{"compound": "Nb4Pb3Ba3S16", "space_group": "No. 12", "method": "r2SCAN+rVV10", "remark": "doubtful: it includes the strain energy of another functional's geometry", "formation energy [eV per atom]": -1.27}
{"compound": "ScAlO3", "space_group": "C2/m", "method": "RPBE", "remark": "doubtful: it includes the strain energy of another functional's geometry", "formation energy [eV per atom]": -3.16}
{"compound": "ordered In0.5Ga0.5Te", "space_group": "No. 140", "system": "+0.8% uniaxial strain parallel to [001]", "method": "DFT-PBE", "energy relative to the unstrained cell [meV/atom]": 0.273, "uniaxial stress, positive in tension [GPa]": 0.414}
{"compound": "Mn6FeNi", "space_group": "Pm-3", "method": "DFT-PBEsol", "remark": "doubtful: the average over energy may be far from the value at the Fermi level itself, and can even change the other way", "density of states within about 0.2 eV of the Fermi level [states/eV per atom]": 1.441}
{"compound": "Co4InTl", "space_group": "P-6m2", "system": "at 2 GPa", "method": "DFT (LDA)", "density of states within about 0.2 eV of the Fermi level [states/eV per atom]": 1.791, "spin polarisation near the Fermi level [%]": -66.62, "largest spin moment on one atom [μB]": 1.274}
{"compound": "ordered Cs0.5K0.5GeCl3", "space_group": "No. 123", "method": "PET-OMat-S+D3(BJ) (machine-learned potential)", "volume [Å³ per atom]": 28.8}
{"compound": "wurtzite mercury telluride", "method": "DFT-PBEsol", "bulk modulus [GPa]": 43, "experimental value": "HgTe (F-43m): bulk modulus = 47.59 GPa"}
{"compound": "PtSnS2Se2", "space_group": "No. 6", "method": "DFT (LDA)", "remark": "doubtful: it includes the strain energy of another functional's geometry", "formation energy [eV per atom]": -0.46}
{"compound": "Ni2GeO4F2", "space_group": "Pnma", "method": "DFT (r2SCAN)", "formation energy [eV per atom]": -1.56}
{"compound": "ScYLu2O6", "space_group": "R32", "method": "DFT-PBEsol", "volume [Å³ per atom]": 13.2}
{"compound": "AlCu2Ag", "space_group": "No. 216", "system": "at 6 gigapascals", "method": "DFT (r2SCAN)", "volume [Å³ per atom]": 13.1}
{"compound": "In9Fe4Sm11", "space_group": "No. 65", "method": "DFT-PBE", "formation energy [eV per atom]": -0.32}